DFT results

## La₂GeBrCl (P3m1)
HSE06 results
theoretical minimum vertical gap between the valence and conduction bands: 0.88 eV
bandgap calculated with spin–orbit coupling (SOC): 0.67 eV

## ZnAlAsSe (R3m)
r2SCAN results
3d orbital population per Zn atom (occupied states): 10
Zn 3d-band center vs. VBM (occupied states): -6.63 eV
3p orbital population per Al atom (occupied states): 1.7
4s orbital population per As atom (occupied states): 1.5
As 4s-band center vs. VBM (occupied states): -10.52 eV
4p orbital population per As atom (occupied states): 4.1

## ScSe3 (Cmcm)
r2SCAN+rVV10 results
imaginary part of the dielectric constant due to interband transitions at 3 eV: 7.2
imaginary part of the dielectric constant due to interband transitions at 5 eV: 7.8

## Sc₂Zn₁₆Sn (R3m)
r2SCAN results
⟨ε_2^inter⟩ (800–2500 nm): 47

## Sc₆Sn₂Si (P6̄2m)
r2SCAN results
g(E_F): 0.45 per eV per atom

## Ce3AlCrS7 (P63)
r2SCAN results
3p orbital population per S atom (occupied states): 4.7
occupied S 3p band center relative to the Fermi level: -3.94 eV

## NdCu₂In (Fm3̄m)
r2SCAN results
shortest Cu–In bond length: 2.92 Å
shortest Nd–Cu bond length: 2.92 Å

## Ca₂TeAt₂ (P3̄m1)
r2SCAN+rVV10 results
⟨V_Bader⟩(Ca): 14.9 Å³
⟨V_Bader⟩(Te): 49.9 Å³
⟨V_Bader⟩(At): 56.2 Å³